First-principles data

Formula  Symmetry  Case  Theory  Mean electron effective mass [electron masses]
NaNbO2S  P4/mmm  at 20 GPa  SCAN  0.25